DFT results

Task: estimate the LDA result for an atomically thin sheet of ordered PtS0.5Se1.5 [P2/m, monoclinic] (1L).
Answer: calculated E_gap 1.39 eV

Q: What does GGA-PBE give for the (111) L12 Pd3Fe surface [Pm-3m, cubic] (4.5-Å-thick slab)?
A: The calculated E_gap is 0.00 eV.
In experiments on bulk Pd3Fe (Pm-3m), the band gap is 0 eV (a metal, no gap).

Q: What does PBE+D3(BJ) give for ordered Cd0.25Zn0.75S0.75Te0.25 [Pmm2, orthorhombic]?
A: The calculated E_gap is 0.89 eV.

Q: What does HSE06 give for NaH [Fm-3m]?
A: The calculated E_gap is 4.87 eV.